1. reaction [SiF<sub>3</sub>–OB(OH)<sub>3</sub>]⁻(aq) + OH⁻(aq) (Si–O cleavage, borosilicate glass cluster model), with 3 extra explicit water molecules and 1 M etchant, via an associative route: r2SCAN-D4/SMD//B3LYP-D4 (remark: this method missed its lab check; the change with temperature is unreliable; continuum solvation is poor at so high a charge) per-bond log10 TST rate (rate in s⁻¹) for 1 M etchant at T = 80 °C 4.8